Computed values

| Crystal | Space group | Functional | Remark | ΔE_mix vs. I4/mmm CdSn2S3 and I4/mmm CdSn2Se3 [meV per atom] |
|---|---|---|---|---|
| tetragonal CdSn2Se2S | No. 139 | SevenNet-l3i5 (machine-learned potential) | doubtful: it includes the strain energy of another functional's geometry | 1.448 |